CoPtF6 [R-3], (10-10) surface, 7.2 Å film | HISS | calculated E_g 0.90 eV